First-principles data

## Ni3ZrSc2 [Cmmm, orthorhombic]
DFT (r2SCAN) results
scandium 3d density of states at the Fermi energy per eV per scandium atom: 0.58
zirconium 4d density of states at the Fermi energy per eV per zirconium atom: 0.80
nickel 3d density of states at the Fermi energy per eV per nickel atom: 0.52

## C18H15Cl6NO5 [P1, triclinic]
r2SCAN+rVV10 results
conduction-band effective mass: 6.00 mₑ

## Hf6PtIn2 [P-62m]
DFT (r2SCAN) results
rigidity modulus: 63.6 GPa
E: 163 GPa
Poisson's ratio (μ): 0.28
density: 12.9 g cm⁻³
modulus of hydrostatic compression: 125 GPa
A_U: 0.26

## BiSn2Ca [P4/mmm, tetragonal]
r2SCAN+rVV10 results
absorption cross section per unit volume of a small sphere in water from 400 to 700 nm: 12 μm²/μm³
absorption cross section per unit volume of a small sphere in water from 700 to 1350 nm: 2.0 μm²/μm³

## Cu2CoSc2 [I4/mmm, tetragonal]
DFT (r2SCAN) results
atomic volume: 15.1 Å³/atom

## SnMnCs2S4 [Fddd, orthorhombic], recoil-free γ-ray resonance absorption by tin-119
r2SCAN+rVV10 results
Sn IS vs. CaSnO3 or SnO2: 1.25 mm/s
tin quadrupole splitting Δ: 0.24 mm/s
EFG tensor eigenvalue V_zz for Sn: -2.72 ×10²¹ V/m²
EFG asymmetry parameter η at the Sn site: 0.59

## NO2OsF6 [Cmmm, orthorhombic]
hybrid DFT (HSE06) results
calculated smallest direct gap: 3.61 eV

## NbLaCa2O6 [R3, rhombohedral]
r2SCAN shifted to the HSE06 gap results
real part of the refractive index at 589 nm with the electric field perpendicular to c: 2.05
c-axis refractive index at 589 nm: 1.99